| formula | case | theory | remark | result |
|---|---|---|---|---|
| a free-standing (001) film of 6 cation layers cut from non-polar orthorhombic (Pbcn) HfO2 | indexed on a 4.9 × 5.7 × 5.2 Å cell, with 1 H2O taken up on each face per 28 Å² cell | PBEsol on r2SCAN+rVV10 geometries | not checked against measurements; sensitive to the arrangement of H | absolute difference in E_vac between the top and bottom surfaces 0.01 eV |
| glassy Si2N2O | reaction Si-O + HCl → Si-Cl + H-O of one molecule with one Si-O bond, at one 1.6 Å bond picked as typical, with the attacked Si bonded to 3 O and 1 N, and the leaving O to 2 Si at an angle of 145° to the bond, at the transition state | r2SCAN+rVV10 | a learned potential made the glass; other bonds change too; the attacked bond doesn't fully break | Bader charge on the attacked Si atom 3.22 e; QTAIM charge of the leaving O atom -1.50 e; AIM charge on the chlorine atom from the reactant molecule -0.77 e; q_Bader(transferred H) 0.61 e |